At the HISS level, Rh5CuAl4(110) (P4/mmm) (8.4 Å film) (remark: doubtful: it includes the strain energy of another functional's geometry) shows a specific surface energy of 2.29 J m-2.

At the HSE06 level, perovskite cadmium metastannate(100) (5.6 Å film) shows a specific surface energy of 1.06 J m-2.

According to PET-OMat-S (machine-learned potential), the (11-20) surface of La5NS4 (R-3m) (7.9 Å film) has a specific surface energy of 0.84 J m-2.

According to PET-OMat-S (machine-learned potential), the (11-20) surface of Ti4AlGeN2 (P-6m2) (7.4 Å film) has a specific surface energy of 2.03 J m-2.

At the r²SCAN level, Ti2V3Si4(010) (P21/c) (12.8 Å film) shows a specific surface energy of 2.64 J m-2.

At the r2SCAN+D3(BJ) level, Sc3Pd2Zn3(10-10) (P-62m) (6.0 Å film) shows a specific surface energy of 1.85 J m-2.

At the PBEsol level, rubidium silver bismuth chloride(100) (I4/m) (14.6 Å film) shows a specific surface energy of 0.19 J m-2.

At the BEEF-vdW level, LaCoNiP2(100) (I-4m2) (5.7 Å film) (remark: doubtful: it includes the strain energy of another functional's geometry) shows a specific surface energy of 1.36 J m-2.

At the r²SCAN level, the (11-20) surface of Hf3N4 (R-3m) (5.1 Å film) shows a specific surface energy of 2.61 J m-2.

At the r2SCAN+SOC level, the (100) surface of Cs2ZnSnTe4 (I-42m) (13.5 Å film) (remark: doubtful: it includes the strain energy of another functional's geometry) shows a specific surface energy of 0.19 J m-2.

According to r²SCAN, the (0001) surface of C40 NbSi2 (P6222) (6.6 Å film) has a specific surface energy of 2.39 J m-2.

At the PBEsol level, NiSnSb(0001) (R-3m) (21.1 Å film) shows a specific surface energy of 0.54 J m-2.